Calculated properties

Task: estimate the DFT (r2SCAN) result for the (71-1) surface of Al4TiO8 in C2/m (ending in Al4TiO8 over Al4TiO8).
Answer: shift of the outer Ti atoms toward the vacuum, relative to the slab midplane -0.24 Å

Q: What does DFT (r2SCAN) give for the neutral Vac<sub>In</sub> defect in orthorhombic SrPtIn<sub>2</sub> in Cmcm (In-rich limit)?
A: The formation energy E<sub>f</sub> is 1.57 eV.

Q: What does DFT (r2SCAN) give for a (110)-oriented orthorhombic Ta<sub>2</sub>Pt<sub>3</sub>S<sub>8</sub> surface in Pbam (top layer Pt, then S, S and Ta, from the bulk band edges)?
A: The electron affinity χ is 4.71 eV.

Task: estimate the hybrid DFT (HSE06) result for monoclinic PtGeO<sub>4</sub> in C2/m.
Answer: calculated monolayer band gap 3.80 eV